MnTcI6 (P312, trigonal); r2SCAN+U+rVV10; magnetic moment per atom 0.00 μ_B/atom
Re3MnC (P3m1, trigonal); r2SCAN; magnetic moment per atom 0.00 μ_B/atom
LiMg2CoH4 (I-42m, tetragonal); PBE; magnetic moment per atom 0.00 μ_B/atom
Na2CuAlP2 (Ibam); r2SCAN+rVV10; magnetic moment per atom 0.00 μ_B/atom
CsTaS5 (P2_1, monoclinic); r2SCAN+rVV10; magnetic moment per atom 0.00 μ_B/atom
Mg7Al2O10 (C2/m); r2SCANh; magnetic moment per atom 0.00 μ_B/atom
nitrogen tetroxide (N2O4) (P-1, triclinic); r2SCAN+rVV10; magnetic moment per atom 0.00 μ_B/atom
nickel monophosphide (NiP) (Pbca, orthorhombic); PBE; magnetic moment per atom 0.00 μ_B/atom
NaLi5F6 (P-3m1, trigonal); r2SCAN; magnetic moment per atom 0.00 μ_B/atom
V2O3F (Amm2, orthorhombic); PBE+U; magnetic moment per atom 0.50 μ_B/atom
CsCoPdF5 (Imma, orthorhombic); r2SCAN+U; magnetic moment per atom 0.00 μ_B/atom
Cs2SnOSe2 (C2/m, monoclinic); r2SCAN+rVV10; magnetic moment per atom 0.00 μ_B/atom
Eu2PtPCl (R3m, rhombohedral); r2SCAN; magnetic moment per atom 2.82 μ_B/atom
HoLuS3 (R3, rhombohedral); r2SCAN (remark: 4f moments left out); magnetic moment per atom 0.00 μ_B/atom
nickel tellurite (NiTeO3) (Pnma, orthorhombic); r2SCAN; magnetic moment per atom 0.00 μ_B/atom
P2H9Cl7 (P1, triclinic); r2SCAN+D4; magnetic moment per atom 0.00 μ_B/atom